Simulation summary

Calculations on the gas-phase dissociative electron attachment e⁻ + Ti(iPr)Cl3 → TiCl3 + iPr⁻ with PBE0-D3(BJ)//ωB97X-D3(BJ) (remark: not checked against measurements) yield a 0 K thermochemical limit for the reaction of 2.33 eV.
Calculations on Bi incorporated on the In sublattice (Bi_In) in cubic In₂O₃ (6-fold O-coordinated In site, mean distance 2.19 Å, total magnetic moment 1 μB for q = +1 and 0 μB for q = 0) with DFT (r2SCAN) (remark: such energies were too low in their lab check) yield a vertical optical ionization energy, electron to the conduction band, initial charge state 0 of 1.18 eV.
Calculations on the gas-phase reaction Ta(NEt)F3 → Ta(NEt)F2 + F with ωB97M-V//PBE0-D3(BJ) yield a bond dissociation enthalpy, ΔH_298 of 621.2 kJ mol⁻¹, a free energy change ΔG for the reaction at 298 K, 1 bar of 577 kJ mol⁻¹, a free energy change ΔG for the reaction at 500 K, 1 bar of 548 kJ mol⁻¹ and a free energy change ΔG for the reaction at 700 K, 1 bar of 519 kJ mol⁻¹.
With hybrid DFT (HSE06), we obtain for near-interfacial V_O defect with one H atom added, a-SiO₂ on a-InGaZnO₄, model #2 (0.5 Å from interface 2 on the amorphous InGaZnO₄ side) (remark: one site in one model; the defect moves or rebonds away from this site; a lower structure may be missing; the passivant doesn't stay bonded at the defect; binding against interstitial H probably comes from the glass's unlike sites, not an attraction; includes a wider rearrangement of the stack; not checked against measurements) an Eb(H) referenced to H interstitial 5.0 Å inside a-SiO₂, bound > 0, EF = midgap of a-InGaZnO₄ of 0.36 eV.